## ordered Sn0.25Si0.75C (P-43m, No. 215)
PBEsol results
electron band mass: 0.60 m_e

## (111)-oriented L12 hafnium trialuminide surface, 16.4 Å thin film
PBE results
remark: doubtful: it includes the strain energy of another functional's geometry
γ_surf: 0.95 J/m2

## Zr8Nb4CN11 (P-3m1, No. 164)
PBEsol results
N(E) within ~0.4 eV of EF: 0.345 states/eV per atom

## beta-magnesium chloride (P-3m1, No. 164), neutral chlorine-site vacancy (V_Cl), biaxial ε∥ = +1% on (0001), 27 atoms/cell
PBEsol+D3(BJ) results
M_tot per cell: 1 μB
largest atomic spin magnetic moment: 0.043 μB

## (110)-oriented zinc-blende aluminum nitride surface, 7.7 Å thin film
PBEsol results
ionization potential (IP): 5.54 eV
lab value: AlN (P63mc): ionisation energy = 9.5 eV (air-exposed epitaxial film, unchanged after sputter and anneal, synchrotron ARUPS)

## Na6I5Cl (C2/m, No. 12)
SevenNet-0 (machine-learned potential) results
aggregate shear-wave velocity VS: 1.455 km s⁻¹
θD from elastic constants: 151.5 K

## (100)-oriented rutile germania surface, 6.7 Å thin film
PBE results
EA: 6.30 eV

## Ba4CdSnAs4 (Cm, No. 8)
PBEsol results
remark: doubtful: the cell and its end members may not have kept one structure
excess enthalpy over a mechanical mixture of Cmc21 Ba2CdAs2 and Cmc21 Ba2SnAs2: 42.92 meV per atom

## Mg2ZnO3 (P-3m1), Li substituting for Mg, under +1.2% of biaxial strain in the (0001) plane ({111} on the underlying cubic axes), 1 in 8
PET-OMAD-S (machine-learned potential) results
energy of substitution: 2.07 eV

## ZrSnS2Se2 (P2/m, No. 10)
PBE+D3(BJ) results
K0: 36 GPa

## δ-MoN (P63mc), neutral N interstitial, 32-atom cell, N-rich
PET-OMat-S (machine-learned potential) results
formation energy E_f: 6.59 eV

## (11-20)-oriented CeTiS2 surface (R-3m, No. 166), 5.6 Å thin film
PBEsol results
mean nearest-neighbour distance: 2.474 Å
slab thickness between the outermost nuclei: 3.890 Å
smallest interatomic separation: 2.320 Å

## ordered Sc0.75Ga0.25N (R-3m, No. 166), mercury dopant on a gallium site (Hg_Ga), 1 out of 4
PBE results
lattice parameter along the a axis: 3.204 Å
c-axis lattice parameter: 30.77 Å
average distance from the impurity site to the 6 nearest atoms: 2.344 Å
volume change per atom: 2.762 %

## Ti3Hf2C2N3 (R3m, No. 160), neutral nitrogen-site vacancy (V_N) (site 3 of 3), 40 atoms per supercell, pure elements as reference
PBEsol results
remark: doubtful
formation energy E_f: 3.12 eV

## ordered Sn0.5Ge1.5SiN4 (Pm, No. 6)
HSE03 results
calculated largest gap near EF: 3.450 eV
calculated energy of the lowest unoccupied state relative to the highest occupied state: 3.450 eV

## (110)-oriented MoPt2-type VPt2 surface (Immm, No. 71), 8.9 Å thin film
r2SCAN results
remark: doubtful: it includes the strain energy of another functional's geometry
γ_surf: 2.21 J/m2